Calculated properties

PBEsol run on wurtzite GaN with Li on 12.5% of the cation sites and Nb on 12.5% of the cation sites, stress-free, one quasi-random Ga36Li6Nb6N48 cell (remark: not checked against measurements) finished: a-axis lattice constant = 3.250 angstrom, lattice constant c = 5.099 angstrom